DFT results

r2SCAN gives Hf3Zr3CoIn2 (P-62m, hexagonal) a formation energy from the elements of -0.3 eV per atom.
r2SCAN gives LaPt3Al2 (P6/mmm, hexagonal) a ρ_calc of 11.87 g/cc, a formation energy with respect to competing phases of 0 meV per atom, a cohesive energy of the solid of 5.88 eV per atom and a DOS at the Fermi level of 0.31 per eV per atom.
HSE06 predicts that Ba2SeO5 (I4mm, tetragonal) has a theoretical minimum vertical gap between the valence and conduction bands of 3.86 eV.
PBE0 gives ScTaO3F2 (Pba2) a volume of 13 Å3/atom.
r2SCAN+rVV10 predicts that NaAg5Se (P4/nmm, tetragonal) has a volume of 19 Å3/atom.
HSE06 gives potassium tetraperoxoniobate (I-42m, tetragonal) a theoretical band gap of 4.6 eV.
r2SCAN+rVV10 gives Na2PdAs2 (Cmcm) a volume of 22 Å3/atom.
r2SCAN+rVV10 predicts that MgRhH2 (P4/mmm, tetragonal) has a formation energy from the elements of -0.4 eV per atom.
r2SCAN predicts that Y3AlO (Pm-3m, cubic) has a formation energy from the elements of -1.5 eV per atom.
r2SCAN gives Be2TiO4 (Fdd2, orthorhombic) a volume of 8 Å3/atom.
r2SCAN predicts that InTi4N3 (P-6m2, hexagonal) has a spin polarization P of the electric current (P < 0 for minority spin) of 0.0 %, a minimum plasma energy ħω_p over all directions of 1.50 eV, a max. eigenvalue of the ω_p tensor of 1.72 eV, a ρλ product of 53.6 10⁻¹⁶ Ω m², a ρ × λ (best axis) of 45.3 10⁻¹⁶ Ω m² and a ρ_0λ along the worst transport axis of 58.9 10⁻¹⁶ Ω m².
r2SCAN+rVV10 gives YBF (Cmcm) a magnetic moment of 0.0 Bohr magnetons per atom.
r2SCAN+U gives Li2MnF4 (Cmmm, orthorhombic) a volume of 11 Å3/atom.
r2SCAN gives In2Ge3O2 (P-42_1m, tetragonal) a theoretical band gap of 1.7 eV.
PBEsol predicts that Zr2TlN MAX phase has a room-temperature resistivity of 35 μΩ·cm.
HSE06 predicts that Ba2HgWO6 (I-42m, tetragonal) has a formation energy from the elements of -2.1 eV per atom.
r2SCAN gives RbNbMoO6 (C2, monoclinic) (spin-paired calculation) a ρ_calc of 4.36 g/cc and a cohesive energy of the solid of 5.82 eV per atom.
r2SCAN predicts that NiBe2Zn (Fm-3m, cubic) has a magnetic moment of 0.0 Bohr magnetons per atom.
r2SCAN gives Li2LaIn (F-43m, cubic) a formation energy from the elements of -0.3 eV per atom.
r2SCAN predicts that LiPt2Ga (Fm-3m, cubic) has a formation energy from the elements of -0.8 eV per atom.
HSE06 predicts that LiCrF4 (Cmmm, orthorhombic) has a volume of 11 Å3/atom.
a learned potential, on a structure that the potential relaxed and DFT didn't gives La5LuF18 (P1, triclinic) a MLIP-relaxed volume (no DFT relaxation) of 13.04 Å3/atom, a formation energy from a machine-learning potential on its own relaxed structure without DFT relaxation of -4.465 eV per atom and a ML-potential decomposition energy (negative if stable, structure relaxed by the potential and not by DFT) of 19 meV per atom.
r2SCAN predicts that InGeTe3 (R-3, rhombohedral) has a magnetic moment of 0.0 Bohr magnetons per atom.
PBEsol against the same mixture predicts that potassium bromate (R3m, rhombohedral) (compare: mixture) has a ΔE vs. competing-phase mixture (PBEsol) of 10 meV per atom.
r2SCAN predicts that Li2PdGe2 (I41/amd) has a formation energy from the elements of -0.4 eV per atom.
r2SCAN+rVV10 predicts that BaSr2As14 (P2_1/c, monoclinic) has a formation energy from the elements of -0.5 eV per atom.
r2SCAN predicts that Tl2Pd5Se6 (P-3m1, trigonal) has a ρ_calc of 8.41 g/cc, a formation energy with respect to competing phases of 32 meV per atom, a cohesive energy of the solid of 3.46 eV per atom and a DOS at the Fermi level of 0.19 per eV per atom.
Boltzmann equation in PET-MAD (on a structure that the potential relaxed and DFT didn't) predicts that BiRhO3 (Cmcm, orthorhombic) (temperature: 300) has an average κ_L at 300 K (MLIP, BTE) of 15.70 W/mK, a MLIP-BTE lattice thermal conductivity κ_L in the best-conducting direction at 300 K of 27.40 W/mK, a smallest eigenvalue of κ_lat (ML potential, phonon BTE, T = 300 K) of 6.50 W/mK, a κ_L,max/κ_L,min at 300 K (MLIP, BTE) of 4.24, a mean phonon thermal conductivity κ_ph at 300 K for isotopically pure material (Boltzmann transport, machine-learned force field) of 15.70 W/mK and an average phonon linewidth-to-frequency ratio at 300 K from the Boltzmann transport equation with a machine-learned interatomic potential of 1.2 %.
PBEsol with the coupling to phonons gives RaSr4 (I4/m, tetragonal) an electronic heat capacity coefficient γ_el of 13.36 mJ/(mol K²).
r2SCAN gives MgRh2P (Fm-3m) a largest atom-resolved magnetic moment of 0.48 μB, a saturation magnetization of 0.22 T, an abs((N_↑ − N_↓)/(N_↑ + N_↓)) at E_F of 71 % and a ferromagnetic stabilization energy relative to the lowest competing magnetic order of 29.9 meV per magnetic atom.
phonons alone in PBEsol, at 300 K predicts that RuGaAl (P4/mmm, tetragonal) has a 300 K mean free path of conduction electrons of 16.0 nm.
r2SCAN predicts that Li2TaSbO6 (R3, rhombohedral) has a volume of 10 Å3/atom.